L11 PtCu (10-10) surface, d_slab = 4.7 Å; SevenNet-0 (machine-learned potential); surface energy: 1.74 J/m²
orthorhombic CaZn₃Se₄ (010) surface [Amm2, #38], d_slab = 10.1 Å; PBE; surface energy: 0.88 J/m²